MoW$_5$Co$_2$ [#115] was studied in HSE12s (remark: doubtful), where its energy of mixing from Mo3Co and W3Co in the Pm-3n structure equals -3.231 meV/atom.